Simulation summary

At the hybrid DFT (HSE06) level, the N_O–V_O pair in monoclinic HfO2 (P2_1/c) (in the lowest form on its migration path) (remark: a rival form or path lies close; not checked against measurements) shows a lowest principal value of the elastic dipole (positive if it expands the crystal) (charge +1, Fermi level at the valence band top) of -3.4 eV, a middle principal value of the elastic dipole (positive if it expands the crystal) (charge +1, Fermi level at the valence band top) of 2.1 eV and a highest principal value of the elastic dipole (positive if it expands the crystal) (charge +1, Fermi level at the valence band top) of 3.6 eV.

According to hybrid DFT (HSE06), the B_Al–O_N pair in aluminum nitride (AlN) (in its lowest form at each charge) (remark: not checked against measurements) has a lowest principal value of the elastic dipole (positive if it expands the crystal) (charge +1, Fermi level at the valence band top) of -17.3 eV, a middle principal value of the elastic dipole (positive if it expands the crystal) (charge +1, Fermi level at the valence band top) of -11.0 eV and a highest principal value of the elastic dipole (positive if it expands the crystal) (charge +1, Fermi level at the valence band top) of -1.0 eV.

According to DD-r2SCAN, the As_Ge–P_Ge pair in Ge (in its lowest form at each charge) (remark: the pair may not be bound) has a lowest principal value of the elastic dipole (positive if it expands the crystal) (charge +1, Fermi level at the valence band top) of -2.2 eV, a middle principal value of the elastic dipole (positive if it expands the crystal) (charge +1, Fermi level at the valence band top) of -2.2 eV and a highest principal value of the elastic dipole (positive if it expands the crystal) (charge +1, Fermi level at the valence band top) of 7.4 eV.

According to hybrid DFT (HSE06), N_i in 3C-SiC (in the lowest form on its migration path) (remark: a rival form or path lies close; not checked against measurements) has a lowest principal value of the elastic dipole (positive if it expands the crystal) (charge 0) of 8.9 eV, a middle principal value of the elastic dipole (positive if it expands the crystal) (charge 0) of 12.3 eV and a highest principal value of the elastic dipole (positive if it expands the crystal) (charge 0) of 28.1 eV.

At the hybrid DFT (HSE06) level, Re on Si's site in diamond cubic Si (Fd-3m) (in its lowest form at each charge) shows a lowest principal value of the elastic dipole (positive if it expands the crystal) (charge 0) of 0.7 eV, a middle principal value of the elastic dipole (positive if it expands the crystal) (charge 0) of 0.7 eV and a highest principal value of the elastic dipole (positive if it expands the crystal) (charge 0) of 2.2 eV.

At the DFT (PBEsol) level, F_i in B1 N1 (F-43m) (in the lowest form on its migration path) (remark: depends on the cell's size; not checked against measurements) shows a lowest principal value of the elastic dipole (positive if it expands the crystal) (charge +1, Fermi level at the valence band top) of 9.4 eV, a middle principal value of the elastic dipole (positive if it expands the crystal) (charge +1, Fermi level at the valence band top) of 12.5 eV and a highest principal value of the elastic dipole (positive if it expands the crystal) (charge +1, Fermi level at the valence band top) of 53.6 eV.

At the hybrid DFT (HSE06) level, interstitial Al in α-Al2O3 (R-3c) (in its lowest form at each charge) (remark: not checked against measurements) shows a lowest principal value of the elastic dipole (positive if it expands the crystal) (charge +3, Fermi level at the valence band top) of 5.2 eV, a middle principal value of the elastic dipole (positive if it expands the crystal) (charge +3, Fermi level at the valence band top) of 5.2 eV and a highest principal value of the elastic dipole (positive if it expands the crystal) (charge +3, Fermi level at the valence band top) of 49.4 eV.

According to DD-r2SCAN, N on O's site next to interstitial H in rutile GeO2 (P42/mnm) (in its lowest form at each charge) (remark: not checked against measurements) has a lowest principal value of the elastic dipole (positive if it expands the crystal) (charge 0) of 3.1 eV, a middle principal value of the elastic dipole (positive if it expands the crystal) (charge 0) of 5.6 eV and a highest principal value of the elastic dipole (positive if it expands the crystal) (charge 0) of 8.4 eV.